First-principles data

When a neutral iridium vacancy (next to 2 In and 10 Ir) in InIr7 [Fm-3m] (32-atom cell) is calculated with PBEsol, the electronic DOS in a window of about ±0.4 eV centered on the Fermi energy is 0.826 states/eV per atom.
We ran BEEF-vdW on a neutral indium antisite on the platinum site (site 2 of 3) in InPt4La2Si3 [P-4m2] (30-atom cell) and found that its electronic DOS in a window of about ±0.4 eV centered on the Fermi energy is 0.498 states/eV per atom.
We ran r²SCAN on gallium substituting for platinum in L12 AgPt3 (8.33% Ga) and found that its electronic DOS in a window of about ±0.4 eV centered on the Fermi energy is 0.739 states/eV per atom.
We ran PBEsol on ordered In0.5Ga0.5BP2 [Amm2] and found that its electronic DOS in a window of about ±0.4 eV centered on the Fermi energy is 0.045 states/eV per atom.